DFT results

Ge on Al's site next to a vacancy of N in wurtzite AlN (P63mc) (charge -3, spin 1/2, about Cs symmetry, nucleus: Al with 3 N at 1.90 to 1.93 Å and 1 Ge at 2.34 Å, 2.34 Å from the atom with the most spin, mean of 2 alike) was studied in PBEsol on HSE06 geometries, where its quadrupole coupling eQVzz/h of ²⁷Al equals -4.71 MHz and its net spin on the atom (in its Voronoi cell) equals 0.104 electrons.